Calculated properties

rev-vdW-DF2//r2SCAN+rVV10 run on Cu₂O(100) with bridging OH at an areal density of 5.6/nm², standing in for copper's native oxide, reaction RuCp2 → C10H9Ru* + H* (by C-H scission; RuCp2 = bis(cyclopentadienyl)ruthenium), 1.43 nm² cell (remark: r2SCAN+rVV10 missed its lab check on barriers; a higher saddle may lie on the way) finished: activation energy from the adsorbed state = 1.56 eV, energy of the transition state with respect to the separated reactants = 0.90 eV
rev-vdW-DF2//r2SCAN+rVV10 run on hydrogen-covered silicon (001) 2×1 surface, reaction BCl3(g) + H* → BCl2* + HCl(g) (exchange with a surface group; the two bonds swap partners) at a surface Si atom, 2.36 nm² cell (remark: not checked against measurements) finished: activation barrier relative to the adsorbed state = 1.38 eV, E_TS − E(separated reactants) = 1.12 eV, energy barrier of the reverse surface reaction, from adsorbed products = 0.75 eV, max(E_j − E_i) over all states i and later states j of the reaction path, including the desorbed state = 1.38 eV
rev-vdW-DF2//r2SCAN+rVV10 run on clean strained-Si (001) surface (2×1, +1.5% in-plane strain), reaction Al (second layer) + Si (top layer) → Al (top layer) + Si (second layer) (direct exchange between the top two layers; the two bonded atoms swap places directly, with no adatom or vacancy to help), 2.44 nm² cell (remark: not checked against measurements; a bare dimer is flat rather than buckled in some state; on this stretched face a flat dimer may be lower) finished: activation energy = 1.43 eV, ΔE‡_rev = 1.79 eV
RPBE//r2SCAN+rVV10 run on W(110) with 3.5×10¹⁴ F/cm² on its terrace, etch step *WF4 + *F → WF5(g) (the W is an adatom, and takes F from the terrace), 1.13 nm² cell (remark: not checked against measurements; the reference surface isn't in its lowest form; the surface rearranged as it relaxed) finished: activation energy = 0.84 eV, activation energy of the reverse reaction, measured from an intermediate = 0.20 eV